DFT results

## β-Si3N4(0001) with 6.0 NH2 and 6.0 NH per nm², band of the antisymmetric Hf-N stretch of NH2 bonded to Hf (2 modes per cell) at the reacting site before the step N-H* + N-Hf(NH2)3* → (N)2Hf(NH2)2* + NH3 (earlier: HfCl4 binds at N-H and loses Cl as HCl, then NH3 replaces the grafted group's Cl with NH2, releasing HCl (three times)), 1.5 nm² cell
rev-vdW-DF2 results
remark: such values missed their lab check in r2SCAN+rVV10; less sure, as it couples to atoms that were held
harmonic wavenumber (intensity-weighted mean): 507 cm-1